Cs2K2NaLi3Te4 [Fmm2] | DFT-PBEsol | longitudinal sound speed in the polycrystalline material 2.774 km s⁻¹ | transverse sound velocity vt of the polycrystalline aggregate 1.536 km s⁻¹ | Debye temperature (elastic) 158.4 K
Sc6Se3Te2O [No. 12] | DFT-PBEsol | longitudinal sound speed in the polycrystalline material 4.935 km s⁻¹ | transverse sound velocity vt of the polycrystalline aggregate 2.707 km s⁻¹ | Debye temperature (elastic) 332.0 K